{"compound": "wurtzite GaN with 16.7% Ca and 16.7% Zr on the cation sublattice", "system": "(0001) film, in-plane biaxial strain -2%, a single quasi-random Ga32Ca8Zr8N48 configuration", "method": "r2SCAN+rVV10", "CN_eff(N)": 3.6, "average bond length of N [Å]": 1.984}
{"compound": "intermetallic TiAl", "space_group": "P4/mmm", "system": "interstitial Cl diffusion, along the [001] axis of most rapid transport, exposed to HCl and H2 at 1 bar each, treated as a dilute solid solution with no compound precipitation", "method": "PBEsol + harmonic transition-state theory on rescaled r2SCAN geometries and vibrations", "remark": "not checked against measurements; run without spin, though r2SCAN would give the crystal moments", "log₁₀[Φ/(atoms m⁻¹ s⁻¹)] at 100 °C": -39.6, "log₁₀[Φ/(atoms m⁻¹ s⁻¹)] at 400 °C": -14.0, "log₁₀[Φ/(atoms m⁻¹ s⁻¹)] at 800 °C": -2.1}
{"compound": "silicon (100)-(2×1) surface with one NH2 group and one hydrogen atom per dimer and the groups lined up on one side of the row", "system": "band of the antisymmetric N-H stretch of NH2 bonded to Si (4 modes per cell) at the reacting site before the step N-H* + HfCl4 → N-HfCl3* + HCl, cell area 1.2 nm²", "method": "GGA-PBEsol", "remark": "not checked against measurements", "IR intensity per cell from the dynamic dipole normal to the surface [km/mol]": 3.1}
{"compound": "amorphous SiO2 with 4.1 OH/nm²", "system": "band of the Si-O stretch of OH bonded to Si (mixed with the motion of the slab's own bonds; bend of OH bonded to Si; the higher in wavenumber of 2 such; one mode per cell) at the reacting site after the step O-H* + O-Si(nPr)Cl2* → (O)2Si(nPr)Cl* + HCl (earlier: Si(nPr)Cl3 binds at O-H and loses Cl as HCl), cell area 1.5 nm²", "method": "GGA-PBEsol", "remark": "such values missed their lab check in r2SCAN+rVV10; one small patch, and a learned potential made the glass; the product may have lower forms", "harm. freq. [cm⁻¹]": 1022}